Computed values

uncovered (111) face of copper, surface Cu atom (bonded to H and 9 Cu; level with the adsorbate-free surface's top heavy atom; one of 2 alike) beside the adsorbed product of the step N2H4 → NHNH2* + H* (N2H4 dissociates at a bond to H), at a coverage of 1.14/nm²; RPBE ΔSCF on r2SCAN+rVV10 geometries (remark: the product may have lower forms); EB(Cu 2p3/2) (EF = 0, calibrated to one experimental line) 932.76 eV; ΔBE(Cu 2p3/2) vs. the substrate peak -0.05 eV
gaseous Sm(C5H4SiMe3)3 (C5H4SiMe3 has SMILES C[Si](C)(C)c1cc[cH-]c1), from the crystal with space group Pbca, 8 formula units per primitive cell; rev-vdW-DF2; total dipole moment μ_tot 0.06 D; ⟨Sm–C⟩ 2.743 Å